Q: What does SCAN+rVV10 give for the (100) surface of tetragonal Rb₄KF₅ (rubidium potassium fluoride) [No. 87] (8.8 Å thick film) (remark: doubtful: it includes the strain energy of another functional's geometry)?
A: The surface energy is 0.35 J/m2.